First-principles data

transition-state theory on HSE06-D3(BJ)//r2SCAN+rVV10 with a CCSD(T) cluster correction run on chlorine-passivated silicon (001) 2×1 surface having SB steps with rebonded edge atoms, reaction H(g) + Cl* → HCl(g) (abstraction by a radical) at a surface Si atom that is rebonded to a step, lateral cell area of 4.73 nm² (remark: r2SCAN+rVV10 missed its lab check on barriers) finished: lg(r/s⁻¹) per free surface site, gas → TS, 1 Torr, 400 °C = 2.1, lg(r/s⁻¹) per free surface site, gas → TS, 1 Torr, 600 °C = 3.0, lg(r/s⁻¹) per free surface site, gas → TS, 1 Torr, 800 °C = 3.6, lg(r/s⁻¹) per free surface site, gas → TS, 1 Torr, 1000 °C = 4.0
transition-state theory on r2SCAN+rVV10 run on otherwise H-passivated Si(001)-2×1 surface, reaction SbH3(g) → SbH2* + H* (dissociative adsorption) at the two atoms of one dimer (bare Ge and bare Ge), lateral cell area of 2.36 nm² (remark: this method missed its lab check on barriers) finished: lg(r/s⁻¹) per free surface site, gas → TS, 1 Torr, 400 °C = 3.7, lg(r/s⁻¹) per free surface site, gas → TS, 1 Torr, 600 °C = 3.4, lg(r/s⁻¹) per free surface site, gas → TS, 1 Torr, 800 °C = 3.2, lg(r/s⁻¹) per free surface site, gas → TS, 1 Torr, 1000 °C = 3.1, lg(k/s⁻¹), adsorbed state → TS, at 400 °C = 8.9, lg(k/s⁻¹), adsorbed state → TS, at 600 °C = 9.6
transition-state theory on HSE06-D3(BJ)//r2SCAN+rVV10 run on OH-terminated α-cristobalite SiO2(101), 4.9 single SiOH/nm², reaction O-AlMe2* + N2O → O-AlMe(OMe)* + N2 (oxidant's insertion; following O-H* + AlMe3 → O-AlMe2* + CH4; the grafted Al is bonded to one O and one OH of the surface), lateral cell area of 1.63 nm² (remark: not checked against measurements) finished: lg(r/s⁻¹) per free surface site, gas → TS, 1 Torr, 100 °C = -19.5, lg(r/s⁻¹) per free surface site, gas → TS, 1 Torr, 200 °C = -14.7, lg(r/s⁻¹) per free surface site, gas → TS, 1 Torr, 300 °C = -11.5, lg(r/s⁻¹) per free surface site, gas → TS, 1 Torr, 400 °C = -9.2, lg(k/s⁻¹), adsorbed state → TS, at 100 °C = -13.1, lg(k/s⁻¹), adsorbed state → TS, at 200 °C = -7.6